[r²SCAN with the RPA's correction] ZnGa2GeN4 in I-42m, neutral Ga vacancy defect (VGa): gallium vacancy energy E_vac with the random-phase approximation (RPA) correction = 8.22 eV